We ran PBE+D3(BJ) on monoclinic AlCl3 (C2/m) (+2.4% biaxial strain in the (001) plane) and found that its static relative permittivity is 5.8.

Experimentally, unstrained TiO2 (anatase, I41/amd) has a static permittivity of 31 (298 K, at 1 MHz). When anatase TiO2 (I41/amd) (+1.5% biaxial strain in the (001) plane) is calculated with DFT-PBEsol (remark: doubtful), the static relative permittivity is 69.7.

We ran DFT-PBE on rhombohedral NaKCl2 (R-3m) and found that its static relative permittivity is 6.3.

Experiment gives CdIn2S4 (Fd-3m) a static permittivity of 17. When cubic CdIn2S4 (Fd-3m) is calculated with DFT-PBEsol (remark: doubtful), the static relative permittivity is 13.4.

When orthorhombic MgZnO2 (Pmn21) (-0.5% biaxial strain in the (001) plane) is calculated with DFT-PBEsol, the static relative permittivity is 7.3.

When SrMgH4 (Cmc21) (at 2 GPa) is calculated with DFT-PBE, the static relative permittivity is 12.6.

In experiments on unstrained CsCl (Pm-3m), the static permittivity is 7.2 (infrared reflectivity oscillator fit). When α-CsCl (Pm-3m) (+1.5% biaxial strain in the (001) plane, other dimensions held) is calculated with DFT-PBE, the static relative permittivity is 11.4.

As measured, HfO2 (orthorhombic ferroelectric, Pca21) has a static permittivity of 30 (approximate value, polycrystalline film). We ran DFT-PBEsol on HfO2 (Pca21) (+2.4% biaxial strain in the (010) plane, other dimensions held) and found that its static relative permittivity is 26.1.